Simulation summary

At the PBEsol level, a neutral S antisite on the Sb site in costibite cobalt antimony sulfide (relative to the pure elements, supercell of 24 atoms) shows a ΔE_f of 0.2 eV.

According to PBEsol, a neutral Si vacancy (site 3 of 8) in ordered Ge0.0625Si0.9375 in No. 38 (32-atom host supercell, Ge-rich regime) has a ΔE_f of 3.1 eV.

According to r2SCAN, neutral H at an interstitial site in ordered Al1.5Ga0.5O3 in No. 146 (relative to the pure elements, supercell of 40 atoms) (remark: doubtful: it includes the strain energy of another functional's geometry) has a ΔE_f of 4.0 eV.

According to PBEsol, a neutral Se vacancy (site 1 of 3) in NbWSSe3 in P3m1 (24-atom cell, from the pure elements) (remark: doubtful: it includes the strain energy of another functional's geometry) has a ΔE_f of 3.3 eV.

According to PET-MAD-S 1.6 (machine-learned potential), a neutral Ir antisite on the Al site in Al2IrMg in No. 225 (relative to the pure elements, supercell of 32 atoms) has a ΔE_f of 0.8 eV.

According to LDA, a neutral Ge-on-Si antisite (next to 3 Ge and 1 Sn) in SnGeSi in P3m1 (24-atom cell, from the pure elements) (remark: doubtful: it includes the strain energy of another functional's geometry) has a ΔE_f of -0.2 eV.

According to SevenNet-0 (machine-learned potential), a neutral O vacancy (site 2 of 6) in Zn3Cd2MgO6 in No. 156 (relative to the pure elements, supercell of 36 atoms) has a ΔE_f of 3.9 eV.

According to SCAN, a neutral Sr vacancy in Sr2Ta2O7 in Fd-3m (44-atom cell, from the pure elements) (remark: doubtful: it includes the strain energy of another functional's geometry) has a ΔE_f of 8.9 eV.

At the SevenNet-0 (machine-learned potential) level, a neutral Si antisite on the Ti site in Hf2TiSi6 in No. 21 (relative to the pure elements, supercell of 36 atoms) shows a ΔE_f of 2.8 eV.

At the WC level, a neutral As antisite on the Ga site (site 2 of 5) in AlGa5As6 in No. 1 (relative to the pure elements, supercell of 24 atoms) (remark: doubtful: it includes the strain energy of another functional's geometry) shows a ΔE_f of 2.1 eV.

At the MACE-MPA-0 (machine-learned potential) level, a neutral Ge antisite on the Si site in ordered Si0.5Ge0.5 in No. 15 (32-atom host supercell, Ge-rich regime) shows a ΔE_f of 0.3 eV.

At the MACE-MPA-0 (machine-learned potential) level, a neutral Cu vacancy (next to 8 Cu and 4 P) in Cu6PAs in P4/mmm (32-atom cell, from the pure elements) shows a ΔE_f of 0.1 eV.